At the diffusion Monte Carlo on cohesion (with LDA's fixed nodes, against r²SCAN+rVV10) level, dimorphite (As4S3) (space group Pnma) shows a correction by diffusion Monte Carlo to the cohesive energy of -0.18 eV per atom.
At the diffusion Monte Carlo on cohesion (with LDA's fixed nodes, against r²SCAN) level, β-NaFeO2-type magnesium silicon nitride shows a correction by diffusion Monte Carlo to the cohesive energy of 0.02 eV per atom.